First-principles data

crystal	system	theory	remark	result
clean Ir(111) surface	band of the Ti-N stretch of N bonded to two C and Ti (one mode per cell) at the reacting site after the step Ti(NMe2)4 → Ti(NMe2)3* + NMe2*, lateral cell size 1.0 nm²	r²SCAN+rVV10	not checked against measurements; the product may have lower forms	absolute IR intensity A per cell (E-field perpendicular to the surface) 13 km/mol
α-cristobalite SiO2(101) surface with 4.9 single silanol groups per nm²	band of the bend of OH bonded to La (one mode per cell) at the reacting site before the step La-O-H* + Hf(NMe2)4 → La-O-Hf(NMe2)3* + HNMe2 (earlier: LaCp3 binds at O-H and loses Cp as CpH, then H2O replaces the grafted group's Cp with OH, releasing CpH (twice)), lateral cell size 1.6 nm²	r²SCAN+rVV10	not checked against measurements; other bonds also changed, which the equation doesn't show; less sure, as it couples to atoms that were held	absolute IR intensity A per cell (E-field perpendicular to the surface) 7.4 km/mol
m-HfO2(001), aminated, with bridging NH2 and bridging OH densities of 3.8 and 3.8 per nm² respectively	band of the bend of OH bonded to two Hf (the 3rd highest in wavenumber of 3 such; 2 modes per cell) at the reacting site after the step N-H* + MoO2Cl2 → N-MoO2Cl* + HCl, lateral cell size 1.1 nm²	PBEsol	not checked against measurements; the product may have lower forms; rough, from few k-points	IR band intensity per simulation cell (sum over both field directions parallel to the surface) 280 km/mol
H-passivated Si(100)-2×1 surface made up of H–Si–Si–H dimers	band of the symmetric Ru-C stretch of CH bonded to two C and Ru (mixed with the motion of the slab's own bonds; one mode per cell) at the reacting site after the step Si-H* + Ru(EtCp)(dmpd) → Si-Ru(EtCp)* + Hdmpd (dmpd = 2,4-dimethylpentadienyl), lateral cell size 1.2 nm²	rev-vdW-DF2	not checked against measurements; the product may have lower forms; less sure, as it couples to atoms that were held	absolute IR intensity A per cell (E-field perpendicular to the surface) 2.3 km/mol
hydroxyl-covered (0001) face of alpha-Al2O3 with 15.3 bridged OH groups/nm²	band of the rock of CH2 bonded to C and Ru (mixed with the bend of OH bonded to two Al; twist of CH2 bonded to C and Ru; the 3rd highest in wavenumber of 3 such; one mode per cell) at the reacting site after the step Ru(dmbd)(CO)3 → Ru(dmbd)(CO)2* + CO (dmbd = 2,3-dimethylbutadiene), lateral cell size 1.4 nm²	rev-vdW-DF2	not checked against measurements; the product may have lower forms	absolute IR intensity A per cell (E-field perpendicular to the surface) 7.9 km/mol
amorphous InGaZnO4 with 6.9 OH per nm²	band of the Al-O stretch of OH bonded to Al (mixed with the Al-O stretch of O bonded to Al, Ga and Zn; the higher in wavenumber of 2 such; one mode per cell) at the reacting site after the step O-AlMe(OiPr)* + H2O → O-Al(OH)(OiPr)* + CH4 (earlier: AlMe2(OiPr) monomer binds at O-H and loses Me as CH4), 1.2 nm² cell	rev-vdW-DF2	not checked against measurements; one small patch, and a learned potential made the glass; the product may have lower forms	absolute IR intensity A per cell (E-field perpendicular to the surface) 110 km/mol
β-Si3N4(0001) with 6.0 NH2 and 6.0 NH per nm²	band of the antisymmetric N-H stretch of weakly hydrogen-bonded NH2 bonded to Si (one mode per cell) at the reacting site after the step N-H* + N-Hf(NH2)3* → (N)2Hf(NH2)2* + NH3 (earlier: HfCl4 binds at N-H and loses Cl as HCl, then NH3 replaces the grafted group's Cl with NH2, releasing HCl (three times)), 1.5 nm² cell	r²SCAN+rVV10	not checked against measurements; the product may have lower forms	absolute IR intensity A per cell (E-field perpendicular to the surface) 2.4 km/mol
clean Mo(110) surface	band of the rock of CH3 bonded to N (mixed with the antisymmetric N-C stretch of CH3 bonded to N; the 4th highest in wavenumber of 4 such; one mode per cell) at the reacting site before the step NMe2* + H* → HNMe2 (earlier: HNMe2 dissociates at a bond to H), lateral cell size 1.1 nm²	rev-vdW-DF2	not checked against measurements	absolute IR intensity A per cell (E-field perpendicular to the surface) 0.0 km/mol
bare Rh(111)	band of the torsion of CH3 bonded to two Rh (one mode per cell) at the reacting site after the step AlMe3 → AlMe2* + Me*, 1.0 nm² cell	PBEsol	not checked against measurements; the product may have lower forms	absolute IR intensity A per cell (E-field perpendicular to the surface) 0.0 km/mol